Computed values

1. AsSbSe$_2$Te, 2D sheet, 180°-twisted bilayer, Se-on-Se stacking: HSE03 calculated minimum direct energy gap 0.797 eV
2. GaS, sheet, two layers, turned 180°, S over a hollow: HSE06+D3(BJ) calculated minimum direct energy gap 3.123 eV